First-principles data

## hexagonal Ir₃PaB₂ (P6/mmm, hexagonal)
DFT-r2SCAN results
atomic volume: 13.6 A^3/atom

## In2O3: In2O3 with 1 F and 2 H added, structure 25fe9a
DFT-r2SCAN results
energy relative to the initial configuration: -0.51 eV

## rhombohedral InYSe₂ (R-3m, rhombohedral)
the study of doping limits (r2SCAN+rVV10, against HSE06's band edges) results
lowest Fermi level attainable by p-type doping, referenced to the VBM: -0.54 eV
n-type doping limit below the CBM: 1.08 eV

## orthorhombic PdRuLa₂ (Amm2, orthorhombic), (111) face
learned potential, on a structure that it relaxed and DFT didn't results
adsorption energy of atomic nitrogen with the structure optimized and evaluated by a machine-learning potential: -1.25 eV

## Na2TiF6 (P-31m)
DFT-r2SCAN results
net spin moment: 0.00 Bohr magnetons per atom

## orthorhombic AlZr₃YGe₃ (Pmm2, orthorhombic)
DFT-r2SCAN results
ρ_calc: 6.31 g/cc
cohesive energy per atom: 5.36 eV per atom
density of states at the Fermi level: 0.461 per eV per atom

## rhombohedral Au₃Rb₃Sb₂ (R-3m, rhombohedral)
r2SCAN+rVV10 results
calculated band-gap energy: 1.28 eV

## hexagonal PbCuLa (P6₃mc, hexagonal), (10-12) face
DFT-r2SCAN results
remark: on the Cu side of (10−12), nearest to Cu
energy of dissociatively adsorbed CH₄ with adjacent fragments, using the r²SCAN functional: -0.40 eV

## tetragonal LaSbSe (I4/mmm, tetragonal), (110) face
r2SCAN+rVV10 results
surface energy: 0.73 J/m²

## tetragonal CoFeYSi₂ (I-4m2, tetragonal), (001) face
learned potential, on a structure that it relaxed and DFT didn't results
adsorption energy of atomic hydrogen with the structure optimized and evaluated by a machine-learning potential: -0.30 eV
adsorption energy of atomic nitrogen with the structure optimized and evaluated by a machine-learning potential: -1.33 eV
E_ads(H) − E_ads(N) (MLIP relaxation and energies): 1.04 eV

## rhombohedral Zn₃NiMg₂ (R-3m, rhombohedral)
DFT-r2SCAN results
atomic volume: 14.9 A^3/atom

## rhombohedral germanium(II) telluride (GeTe) (R-3m, rhombohedral)
r2SCAN+rVV10 results
calculated minimum direct band gap: 0.99 eV

## TlCoS2 (R-3m)
r2SCAN+rVV10 results
atomic volume: 18.4 A^3/atom

## orthorhombic Cs₂SeS (Pmc2₁, orthorhombic)
DFT-HSE06 results
calculated minimum direct band gap: 2.62 eV

## Si(O)(O)–S–Si dimer capped with Cl (left) and OH (right) at a strain of −1.2%
VASP (PBE, half hole) results
O(1s) core-electron binding energy shift: -0.09 eV
Si 2p CLS (right atom): 1.42 eV

## orthorhombic Y₂TlF₇ (Cmmm, orthorhombic)
DFT-r2SCAN results
ρ_calc: 4.97 g/cc
energy relative to competing phases: 37 meV per atom
cohesive energy per atom: 5.59 eV per atom

## aluminum-doped germanium with a dopant concentration of 10^18.1 cm⁻³, grown at 650 °C under a hydrogen partial pressure of 10^−1 bar and subsequently annealed at 300 °C
VASP (PBEsol with hybrid band edges) results
remark: an upper limit
log₁₀(compensating charge density/cm⁻³): 12

## CaYGe3 (Immm)
DFT-r2SCAN results
net spin moment: 0.00 Bohr magnetons per atom

## Au3Pd/Ir(111), 150 °C
RPBE harmonic vibrations results
stretching frequency ν(C–O) for top-site CO: 2065 cm-1

## CdGeI (P-3m1), (0001) surface
r2SCAN+D4 results
valence band maximum below the vacuum level: 4.98 eV

## tetragonal diplatinum silicide, (112) face
DFT-r2SCAN results
E_vac − E_F: 5.25 eV
measured: Pt2Si (I4/mmm): work function = 5.6 eV

## tetragonal Cu₂ThP₂ (P4/nmm, tetragonal)
DFT-r2SCAN results
ρ_calc: 8.53 g/cc
cohesive energy per atom: 4.78 eV per atom
density of states at the Fermi level: 0.374 per eV per atom

## trigonal ZnPb₃Ge₃Si₂O₁₄ (P321, trigonal)
DFT-r2SCAN results
net spin moment: 0.00 Bohr magnetons per atom

## orthorhombic Zr₂Hf (Cmcm, orthorhombic), (401) face
DFT-r2SCAN results
surface energy: 1.94 J/m²

## marcasite-type ruthenium diantimonide, (101) face
DFT-PBE results
surface energy: 1.00 J/m²

## Si(001) surface + 1 O + 1 Si + 1 H (model 53465f)
DFT-r2SCAN results
energy relative to the initial configuration: -0.62 eV

## ZnTe doped to 10^17 cm⁻³ with phosphorus and grown at 700 °C with the anion chemical potential a fraction 0.5 of the way from the anion-poor to the anion-rich limit
Our DFT code (r2SCAN) results
remark: an upper limit
log₁₀(compensating charge density/cm⁻³): 12

## WS2 with 50% WSe2, doped with 10^19.8 cm⁻³ Nb, grown at 900 °C with anion share 0.7
VASP (PBEsol with hybrid band edges) results
log₁₀ of the valence-band hole concentration in cm⁻³: 18.82
supersaturation (μ − μ_sat): -0.466 eV

## tetragonal Pt₂Hf₂Ca (I4/mmm, tetragonal), (001) face
DFT-r2SCAN results
surface energy: 1.01 J/m²

## trigonal Ni₉S₁₀ (P-3m1, trigonal)
DFT-PBE results
atomic volume: 16.7 A^3/atom

## monoclinic thallic chloride (TlCl₃) (C2/m, monoclinic), (021) face
r2SCAN+rVV10 results
surface energy: 0.21 J/m²

## CuAlO₂:Mg ([Mg] = 10^16.6 cm⁻³, growth temperature 1080 °C, anion share 0.6, Cu share 1)
VASP (PBEsol) results
log₁₀(compensating charge density/cm⁻³): 15.34